Computed values

Ag at the Σ11(332)[1-10] STGB in bcc Mo (1.07 at/nm² of solute) was studied in DFT (PBEsol) (remark: the same calculation in r2SCAN missed its lab check), where its ΔE_seg of the lowest-energy segregation site vs. the most stable bulk Mo site (negative = favourable) equals -0.91 eV.